Computed values

[r2SCAN+rVV10] ZnSnSbAs(01-12) surface (space group No. 160): surface energy = 0.59 J/m²
[r2SCAN] Fe2P(10-10) surface (space group No. 189): surface energy = 1.84 J/m²
[r2SCAN] VMo(3 1 1) surface (space group No. 227): surface energy = 3.25 J/m²
[r2SCAN] LiLaGe (space group P63mc), (10-11) surface: surface energy = 0.89 J/m²